Within r2SCAN, Sc segregated at the Σ9 (221)[1-10] symmetric tilt grain boundary in bcc Mo (one solute atom per 0.89 nm²) (remark: not checked against measurements) is found to have a free-surface segregation energy from a substitutional site in bulk Mo (negative if bound) (solute left where the cleavage finds it) of -1.29 eV.